| crystal | system | functional | remark | initial-state average ICOHP of the back bonds to Ge left unbroken, for surface Ge that gains 1 added H neighbors [eV] | mean ICOHP of remaining germanium–germanium back bonds after the modification at surface Ge attached to 1 added H [eV] |
|---|---|---|---|---|---|
| Ge(111) bearing one H per top Ge atom, following adsorption of 9.6 H per nm² | 1.25 nm² supercell | r2SCAN+rVV10 | a rebuilt layer, which a real surface needn't reach; from a provisional projection | -5.27 | -5.34 |